{"formula": "otherwise H-covered Si(110)", "case": "band of the scissor of GeH2 bonded to Ge and Si (one mode per cell) at the reacting site after the step Ge2H6(g) → Ge2H5* + H* (at two bonded surface atoms (bare Si and bare Si)), 1.3 nm² cell", "xc": "r²SCAN+rVV10", "remark": "the product may have lower forms", "band position (harmonic approximation) [1/cm]": 850, "harmonic freq. (deuterated, H → D) [1/cm]": 605}
{"formula": "hydroxylated monoclinic HfO2(-111), with 2.3 terminal OH and 2.3 bridging OH per nm²", "case": "band of the O-H stretch of OH bonded to Hf (one mode per cell) at the reacting site before the step O-H* + O-MoO2Cl* → (O)2MoO2* + HCl (earlier: MoO2Cl2 binds at O-H and loses Cl as HCl), 1.3 nm² cell", "xc": "r²SCAN+rVV10", "remark": "such values missed their lab check in r2SCAN+rVV10; other bonds also changed, which the equation doesn't show", "band position (harmonic approximation) [1/cm]": 3814, "anharmonic wavenumber ν̃_anh (Morse approximation) [1/cm]": 3628, "harmonic freq. (deuterated, H → D) [1/cm]": 2776}
{"formula": "the aqueous cleavage of the Ge-Si bond of GeH-Si at a corner of a ten-atom cage cut from silicon and capped with H, as on a (111) face, with Si elsewhere (a cluster model of SiGe) by OH⁻", "case": "3 further explicit waters, etchant at 1 mol/L, direct path with no adduct", "xc": "PBE0-D3(BJ)/SMD//B3LYP-D4", "remark": "this method missed its lab check; the change with temperature is unreliable; ωB97M-V's barriers for Ge and SiGe are far above those from measured etch rates", "log10 of the reaction rate per bond in 1/s from the Eyring equation at 80 °C with 1 M etchant": -7.2}
{"formula": "the reaction W(CH3)6(g) + 6 O2(g) → W(s) + 6 CO2(g) + 9 H2(g)", "xc": "CCSD(T) with measured sublimation enthalpies", "enthalpy change of the reaction at 298 K [eV]": -26.93}
{"formula": "a regular Si-O bond near the interface of SiO2 on Si0.5Ge0.5(001) strained to Si", "case": "0.8 Å into the amorphous SiO2 from interface 1, total charge 0, reaction: Si-O + HF → Si-F + H-O", "xc": "RPBE", "remark": "one path at one site in one model; an end point may not be fully relaxed; not checked against measurements", "activation energy of the forward reaction [eV]": 1.63, "backward barrier [eV]": 0.32, "ΔE_rxn [eV]": 1.31}
{"formula": "amorphous phase of Ru24Ta36N40", "case": "liquid-quenched", "xc": "r²SCAN on PBEsol geometries", "remark": "not fully relaxed; a learned potential made the glass", "approximate Ru share of the PDOS at E_F [%]": 52, "approximate Ta share of the PDOS at E_F [%]": 40, "approximate N share of the PDOS at E_F [%]": 7}
{"formula": "a-InGaZnO (In:Ga:Zn = 1:1:4)", "case": "Zn atom (bonded to 4 O; 3.80 Å from the defect) at an O vacancy holding one H (charge +1; as H on metal; the missing O was bonded to 1 In, 1 Ga and 2 Zn; nearest metals Ga at 1.8 Å, Zn at 2.0 Å, In at 2.5 Å, Zn at 2.6 Å and Ga at 3.2 Å)", "xc": "r2SCAN meta-GGA", "remark": "not checked against measurements; a learned potential made the glass; without the cell's charged background, about 0.2 eV higher per unit of positive charge; with the core hole its sign may differ", "Zn 1s BE shift (initial state only) vs. mean Zn BE of the defect-free film [eV]": 0.21, "initial-state Zn 1s core-level binding energy shift relative to the same atom in the defect-free structure [eV]": 0.00}
{"formula": "fourth transition state for breaking the Si-O bond of Si(OH)3-OSi(OSiH3)3 by water in aqueous solution, with Si(OH)3-OSi(OSiH3)3 as a cluster model of SiO2", "case": "3 further explicit waters, in pure water, associative path; at this point: Si-O breaks", "xc": "B3LYP-D4/C-PCM", "Si–O distance to the leaving group [Å]": 2.265, "magnitude of the imaginary frequency ν‡ [1/cm]": 131}